formula & space group & functional & result \\
\hline
Sc-Fe compound Sc2Fe & #139 & DFT-r2SCAN & shear modulus G 43.8 GPa; tensile modulus 109 GPa; Poisson's ratio (μ) 0.24; theoretical density 4.34 g/cc; inverse volume compressibility 67.7 GPa; elastic anisotropy index Aᵁ 0.89 \\
cesium lutetium chloride (Cs3Lu2Cl9) & #167 & r2SCAN+rVV10 & valence-band separation Ev1 − Ev2 0.00 eV \\